DFT results

RPBE gives Co_3 on TiN(111) with the next N plane completely substituted by NH groups (lowest form found, unreacted with the surface) (remark: the same calculation in r2SCAN+rVV10 missed its lab check; an idealized termination) a binding energy per atom against isolated adatoms (positive if bound) of 0.68 eV, an energy per atom relative to the bulk metal of 1.29 eV and a binding energy per atom against free atoms (positive if bound) of 3.07 eV.
RPBE predicts that homoepitaxial Mo cluster of 2 atoms on Mo(110) (lowest form found, unreacted with the surface) (remark: the same calculation in r2SCAN+rVV10 missed its lab check) has a binding energy per atom against isolated adatoms (positive if bound) of 0.18 eV, an energy to detach one atom as an isolated adatom of 0.36 eV, an energy per atom relative to the bulk metal of 0.76 eV and a binding energy per atom against free atoms (positive if bound) of 4.89 eV.
GGA-PBEsol predicts that a 4-atom Ir cluster on hydroxylated α-Al2O3(0001), with 15.3 bridging OH per nm² (lowest form found, unreacted with the surface) (remark: the same calculation in r2SCAN+rVV10 missed its lab check) has a binding energy per atom against isolated adatoms (positive if bound) of 3.00 eV, an energy to detach one atom as an isolated adatom of 4.67 eV, an energy per atom relative to the bulk metal of 3.64 eV, a binding energy per atom against free atoms (positive if bound) of 4.74 eV and an energy to split into adsorbed clusters of 2 and 2 atoms of 4.70 eV.
GGA-PBEsol predicts that a 4-atom indium nucleus on the clean MgO(100) surface (lowest form found, unreacted with the surface) (remark: the same calculation in r2SCAN+rVV10 missed its lab check) has a binding energy per atom against isolated adatoms (positive if bound) of 1.20 eV, an energy to detach one atom as an isolated adatom of 2.24 eV, a binding energy per atom against free atoms (positive if bound) of 1.97 eV and an energy to split into adsorbed clusters of 2 and 2 atoms of 2.14 eV.
GGA-PBEsol gives Au_4 cluster on uncovered β-Si3N4(0001) (lowest form found, unreacted with the surface) (remark: the same calculation in r2SCAN+rVV10 missed its lab check; the surface is metastable, as it has a lower form) a binding energy per atom against isolated adatoms (positive if bound) of 0.68 eV, an energy to detach one atom as an isolated adatom of 0.69 eV, an energy per atom relative to the bulk metal of 0.38 eV, a binding energy per atom against free atoms (positive if bound) of 3.35 eV and an energy to split into adsorbed clusters of 2 and 2 atoms of 0.33 eV.
r²SCAN+rVV10 gives a 5-atom Co cluster on Pt(111) (lowest form found, unreacted with the surface) (remark: this method missed its lab check; includes a change of the slab's own moment; the program warned about an electronic state) a binding energy per atom against isolated adatoms (positive if bound) of 0.25 eV and an energy to detach one atom as an isolated adatom of 0.45 eV.
r²SCAN+rVV10 predicts that a 2-atom cluster of tungsten on an α-cristobalite SiO2(101) slab terminated with 4.9 single silanols nm⁻² (lowest form found, unreacted with the surface) (remark: this method missed its lab check; rests on an intact structure that is metastable against reacting with the surface) has a binding energy per atom against isolated adatoms (positive if bound) of 2.30 eV, an energy to detach one atom as an isolated adatom of 4.60 eV, an energy per atom relative to the bulk metal of 5.81 eV and a binding energy per atom against free atoms (positive if bound) of 2.54 eV.
GGA-PBEsol gives the clean Ta-terminated θ-TaN(0001) surface with an adsorbed Cu_4 cluster (lowest form found, unreacted with the surface) (remark: the same calculation in r2SCAN+rVV10 missed its lab check) a binding energy per atom against isolated adatoms (positive if bound) of 0.20 eV, an energy to detach one atom as an isolated adatom of 0.31 eV, an energy per atom relative to the bulk metal of -0.21 eV, a binding energy per atom against free atoms (positive if bound) of 4.29 eV and an energy to split into adsorbed clusters of 2 and 2 atoms of 0.51 eV.